First-principles data

Crystal, Symmetry, System, Theory, Remark, Result
monoclinic KAgCdS2, "P2/c, no. 13", -, r2SCAN, -, lattice constant a 7.143 Å; lattice constant b 5.520 Å; lattice constant c 6.936 Å
rhombohedral TaW6, "R-3, no. 148", -, PET-MAD-S 1.6 (machine-learned potential), -, shear modulus (Hill average) 115.3 GPa; Young's modulus (Hill average) 294.6 GPa; elastic constant C11 374.8 GPa; elastic constant C12 140.5 GPa; elastic constant C13 146.6 GPa; elastic constant C33 367.5 GPa
hexagonal Sc6PtS2, "P-62m, no. 189", -, r2SCAN, -, volume 19.0 Å³/atom
monoclinic Bi2In3SbTe9, "Cm, no. 8", "2D sheet, 2 layers", rVV10, -, cleavage energy 0.43 J/m2
monoclinic VP4, "C2/c, no. 15", "(001) face, 8.1 Å film", PBEsol, -, work function 5.10 eV
cubic Pd2CuAs, "Fm-3m, no. 225", "neutral antisite palladium on the arsenic sublattice (Pd_As), 32-atom cell, from the pure elements", rev-vdW-DF2, doubtful: it includes the strain energy of another functional's geometry, formation energy -0.03 eV
orthorhombic CsMg3CdAs3, "Pmm2, no. 25", "neutral antisite arsenic on the magnesium sublattice (As_Mg) (site 1 of 3), 32-atom cell, from the pure elements", MS-B86bl, doubtful: it includes the strain energy of another functional's geometry, formation energy 2.22 eV
triclinic Mg2CuAs2O8, "P-1, no. 2", "(001) face, 6.2 Å film", HISS, -, electron affinity 4.66 eV
In5GaSe4S2, P3m1, "Cl substituting for S (site 2 of 2), 1 in 6", LDA, doubtful, net spin moment of the cell 0.327 μB; largest spin moment on one atom 0.024 μB
trigonal SrMgAlSi3, "P3m1, no. 156", -, r2SCAN, -, density of states within about 0.4 eV of the Fermi level 0.344 states/eV per atom; energy of mixing from SrMgSi4 and SrMgAl4 in the P6/mmm structure -49.40 meV/atom
orthorhombic Zn2AlNO2, "Cmc2_1, no. 36", "lead replacing aluminum (Pb_Al), 1 in 6", HSE06, "doubtful: the moment doesn't fit the electron count, so bands are partly filled on this k-mesh", computed widest gap near the Fermi level 1.323 eV; computed gap between filled and empty levels 0.000 eV; net spin moment of the cell 0.750 μB; largest spin moment on one atom 0.159 μB
SrNi3O4, Pm-3n, -, PET-OMAD-S (machine-learned potential), -, volume 10.4 Å³/atom
AgCd2AlO4, I-42m, -, MACE-MPA-0 (machine-learned potential), -, lowest optical phonon at the zone centre (negative if imaginary) 57.61 cm⁻¹
Th2N2Se, P-3m1, "S substituting for Se, 1 in 6", r2SCAN+D4, doubtful: it includes the strain energy of another functional's geometry, substitution energy -0.41 eV
monoclinic NiTa2S6, "C2/m, no. 12", "2D sheet, 2 layers", rVV10, -, density of states within about 0.2 eV of the Fermi level 0.166 states/eV per atom
hexagonal In2SeS, "P-6m2, no. 187", -, rev-vdW-DF2, -, formation energy -0.53 eV/atom